compound	system	functional	remark	result
hydroxylated (-111) surface of monoclinic HfO2 with 2.3 terminal OH/nm² and 2.3 bridging OH/nm²	band of the O-H stretch of OH bonded to Hf (one mode per cell) at the reacting site before the step O-H* + MoOCl4 → O-MoOCl3* + HCl, simulation cell of 1.3 nm²	r²SCAN+rVV10	not checked against measurements; other bonds also changed, which the equation doesn't show	absolute IR intensity A per cell (E-field perpendicular to the surface) 13 km/mol
β-phase Si3N4 (0001) surface with areal densities of 6.0 NH2/nm² and 6.0 NH/nm²	band of the skeletal bend at CH bonded to two C and Ru (mixed with the antisymmetric Ru-C stretch of CH bonded to two C and Ru; the higher in wavenumber of 2 such; one mode per cell) at the reacting site after the step Ru(chd)(CO)3 → Ru(chd)(CO)2* + CO (chd = 1,3-cyclohexadiene), simulation cell of 1.5 nm²	rev-vdW-DF2	not checked against measurements; the product may have lower forms	absolute IR intensity A per cell (E-field perpendicular to the surface) 0.6 km/mol
unpassivated Ge(100) reconstructed into asymmetric dimers with p(2×2) periodicity	band of the symmetric C-H stretch of CH2 bonded to C and N (the lower in wavenumber of 2 such; one mode per cell) at the reacting site after the step Hf(NEtMe)4 → Hf(NEtMe)3* + NEtMe*, simulation cell of 1.3 nm²	GGA-PBEsol	not checked against measurements; another conformer than in r2SCAN+rVV10; the product may have lower forms; rough, from few k-points	in-plane IR intensity per cell (x + y) 46 km/mol
pristine Mo(110) slab	band of the symmetric C-H stretch of CH3 bonded to Al (one mode per cell) at the reacting site after the step AlHMe2 → AlMe2* + H*, simulation cell of 1.1 nm²	GGA-PBEsol	not checked against measurements; the product may have lower forms	absolute IR intensity A per cell (E-field perpendicular to the surface) 3.9 km/mol